First-principles data

crystal, space group, system, method, remark, result
bare anatase TiO2(101) slab, -, "ordered monolayer of the phosphonic acid C2H7O3P (R-PO(OH)2 → RPO3H* + H*, R = ethyl, H* on a surface anion), 5.17 molecules per square nanometre, with 2 in the computational cell", rev-vdW-DF2, "this kind of calculation missed its lab check; protons moved, so the layer isn't quite the equation's product", "coating thickness t (highest atom of the surface before coating to highest atom of the monolayer, H ignored) 5.2 Å"
amorphous Si3N4 with 4.3 NH2 and 4.3 NH per nm², -, "etch step (*N)Si(OH)3 + H2O(g) → *NH + Si(OH)4(g) (H2O breaking the last Si-N back bond; once the site has reacted with 2 H2O), at the Si that starts bonded to O at 1.62, O at 1.64, O at 1.64 and N at 1.75 Å, whose 1.75 Å bond breaks, 1.16 nm² cell", RPBE//r2SCAN+rVV10, "not checked against measurements; its edge-sharing tetrahedra may be unusually reactive; one patch of a glass that a learned potential made; one site of one small amorphous model; the surface is metastable, as it has a lower form", energy of the separated products relative to the separated reactants -0.84 eV; relative energy of the adsorbed product state (separated reactants = 0) -0.83 eV; desorption energy E_des of the volatile product -0.01 eV
H_i point defect near the interface of a-HfO2 on a-InGaZnO4, -, "depth of 1.0 Å in amorphous InGaZnO4 from interface 1, 1 O neighbor(s) in charge state +1, 1 In and 1 Zn neighbor(s) in charge state -1", HISS, one site in one model; shallow levels aren't counted, stable charge state q for any E_F in the a-InGaZnO4 gap 1 e
Re_Mo–H_ad complex in free-standing monolayer 2H-MoSe2, -, -, rev-vdW-DF2, the same atoms are lower as another defect; such values missed their lab check, (+1/+2) level relative to the valence band maximum -0.10 eV; (+1/+2) level's depth below the conduction band minimum 1.59 eV; CTL (+2/+1) w.r.t. vacuum -5.63 eV; (0/+1) level relative to the valence band maximum 0.22 eV; (0/+1) level's depth below the conduction band minimum 1.28 eV; CTL (+1/0) w.r.t. vacuum -5.32 eV
gaseous Cu(CNMe)⁺, -, "singlet, cation of: (methyl isocyanide)copper", ωB97X-D3(BJ), -, Hirshfeld charge q(Cu) 0.69 e; Hirshfeld charge on the methyl isocyanide ligand 0.31 e
Hf0.5Zr0.5O2 (polar orthorhombic Pca2₁) doped with Sc on 6.25% of the cation sublattice and charge-balanced by vacancies on 1.56% of O sites, -, "stress-free, single Hf15Zr15Sc2O63 special quasirandom structure, collective polarization reversal through the Pbcm intermediate with oxygen crossing the cation planes", DFT (r2SCAN), not checked against measurements, ΔE_sw (switching barrier) 159.9 meV per formula unit; energy difference between the reversed and initial states at fixed dopant positions 2.6 meV per formula unit; spontaneous polarization P_s (half the switched charge along c) 67.9 μC/cm2
"bare θ-TaN(0001), ending in Ta", -, "etch step HCl(g) → Cl (on 3 Ta) + H (on 3 Ta) (HCl breaking its H-Cl bond), lateral cell area of 0.89 nm²", r2SCAN+rVV10, "not checked against measurements; its electronic state is in doubt; the surface is metastable, as it has a lower form", reaction energy from the separated reactants to the product -4.38 eV
gaseous SnMeF2⁺, -, "singlet, cation of: difluoro(methyl)tin", ωB97X-D3(BJ), -, Hirshfeld charge q(Sn) 1.15 e; charge on the methyl ligand from Hirshfeld population analysis 0.24 e; Hirshfeld charge per F atom -0.20 e
gas-phase dissociative ionization e⁻ + InMe → In⁺ + CH3 + 2 e⁻, -, -, r2SCAN-D4//ωB97X-D3(BJ), not checked against measurements, thermochemical reaction threshold ΔE(0 K) 7.93 eV
alpha-quartz silicon(IV) oxide, -, "silicon vacancy (V(Si)), charge -3, spin 1/2, about C1 symmetry, nucleus: Si with 4 O at 1.61 to 1.64 Å, 1.61 Å from the atom with the most spin", PBEsol on HSE06 geometries, "HSE06, which gave the structure, may spread the hole too far", ∫(ρ↑ − ρ↓) dV over the atom's Voronoi cell 0.005 electrons
crystalline germanium (Fd-3m) with 6.8×10²⁰ cm⁻³ of thallium impurities occupying 1.56% of the lattice sites, -, "periodic arrangement of neutral dopant atoms, undoped bulk r2SCAN cell dimensions, without spin-orbit coupling, E_CBM evaluated at L", DFT (r2SCAN), the same calculation in HSE06 missed its lab check, "blue shift of the absorption edge of the undoped host at the same hole concentration in jellium 0.644 eV; hole effective mass from the plasma frequency (undoped host in jellium, same p) 0.288 m_e; unscreened intraband plasma energy ħω_p of the undoped host cell charged with an equal number of holes in jellium 1.81 eV"
initially unpassivated molybdenum (110) surface with nitrogen adsorbed to an areal density of 1.2 atoms/nm², -, "removal of one surface atom as Mo(g), lateral cell area of 0.84 nm²", RPBE//r2SCAN+rVV10, not checked against measurements; an upper bound, "removal energy at the easiest site found, with any ligands taken from the surface 6.93 eV"
"B/P co-doped amorphous silica (3 B and 2 P per 14 Si, Si28B6P4O75 supercell)", -, "reaction P-O + NH3 → P-NH2 + H-O of one molecule with one P-O bond, one typical site, d(P–O) = 1.56 Å, ∠P–O–Si = 151°, attacked P coordination 4 O, leaving O coordination 1 P + 1 Si", r2SCAN+rVV10, the glass is a bond-switching model; the highest of 2 saddles; the H passes by way of another atom; a higher saddle may lie on the way, ZPE of the transition state minus that of the free gas and the empty glass 0.00 eV
gas-phase dissociation HfF(NMe2)3⁻ → HfF(NMe2)2 + NMe2⁻, -, -, ωB97M-V//ωB97X-D3(BJ), not checked against measurements; the ion is at best metastable, dissociation energy D_0 3.07 eV
polar orthorhombic (Pca21) ZrO2 with Ce on 25% of the cation sites, -, "stress-free, one quasi-random Zr24Ce8O64 cell, single domain, axis 1 the long one and 3 along the polarization as counted from fluorite", r2SCAN+rVV10, not checked against measurements; the polar phase is strongly distorted, stiffness matrix element C44 70 GPa; stiffness matrix element C55 62 GPa; stiffness matrix element C66 89 GPa
amorphous In-Ga mixed oxide with a molar In-to-Ga ratio of 3:1, -, "In atom (bonded to 6 O; 3.78 Å from the defect) at an O vacancy (charge +2; the missing O was bonded to 2 In and 2 Ga; nearest metals In at 2.2 Å, Ga at 2.4 Å, In at 2.5 Å, Ga at 2.6 Å and Ga at 3.4 Å)", HSE06 on r2SCAN geometries, "such values missed their lab check, which had only other elements; a learned potential made the glass; includes a lasting rearrangement of the glass", ¹¹⁵In C_Q 175 MHz
substitutional Rh on the Zr site in amorphous Ni50Zr50, -, site average, DFT (r2SCAN), not checked against measurements; a learned potential made the glass; only 2 sites gave a value, E_sub (vs. bulk Rh and bulk Zr) -0.60 eV
ZrO2 (polar orthorhombic Pca2₁) doped with Sc on 6.25% of the cation sublattice and charge-balanced by vacancies on 1.56% of O sites, -, "epitaxial constraint: polar phase (111), biaxial strain +3%, orientation of lowest energy for this phase, 1 SQS, Zr30Sc2O63", HSE06 on r2SCAN+rVV10 geometries, not checked against measurements; the polar phase is strongly distorted; the best-oriented polar phase is strongly distorted, film energy relative to the polar orthorhombic phase (Pca2_1) film 0.0 meV per formula unit
aqueous [Ga(C2H6O7P2)(OH)(H2O)3], -, "octahedral, singlet, ligand bound by 2 phosphoryl O, protonated at alcohol O and phosphoryl O ×2; ligand, in any protonation state: 1-hydroxyethane-1,1-diphosphonate", ωB97M-V/SMD//B3LYP-D4 with no outer waters, -, "IAO partial charge of Ga 1.30 e; intrinsic atomic orbital charge on the 1-hydroxyethane-1,1-diphosphonate ligand -1.41 e; IAO partial charge of the OH ligand -0.48 e; IAO group charge averaged over the water ligands 0.20 e; partial charge on the most positive H atom from intrinsic atomic orbital analysis 0.446 e"
gas-phase reaction GeMe(OH)3 → Ge(OH)3 + Me, -, -, r2SCAN-D4//PBE0-D3(BJ), -, BDE at 298 K 312.0 kJ mol⁻¹
gaseous Ir(CO)(N2), -, name: carbonyl(dinitrogen)iridium, ωB97M-V//ωB97X-D3(BJ), -, Ir 5d contribution to the orbital occupied by the extra electron at the optimized anion geometry 90 %; Ir 6s contribution to the orbital occupied by the extra electron at the optimized anion geometry 4 %; RMS orbital radius of the additional electron in the relaxed negative ion 1.3 Å
bare Ru(0001) surface, -, "H2 adsorbed, lateral cell area: 1.01 nm²", RPBE//r2SCAN+rVV10, not checked against measurements; the adsorbed molecule has a nearly broken bond, molecular adsorption energy (negative if bound) -0.27 eV
SrHfO3 in its perovskite form, -, "(001) epilayer with -1% biaxial strain, sp. gr. P21/m", DD-PBE0 on r2SCAN+rVV10 geometries, not checked against measurements, theoretical bandgap energy 6.41 eV
AuIn2, Fm-3m, "Fuchs–Sondheimer p = 0, no grain-boundary scattering, averaged over orientations", r2SCAN+SOC + a Boltzmann size-effect model, not checked against measurements; its bulk resistivity comes from a calculation that missed its lab check, resistivity of a 5 nm wide square wire at 295 K 31.3 μΩ·cm; resistivity of a 10 nm wide square wire at 295 K 19.9 μΩ·cm; resistivity of a 20 nm wide square wire at 295 K 14.1 μΩ·cm; resistivity of a 50 nm wide square wire at 295 K 10.6 μΩ·cm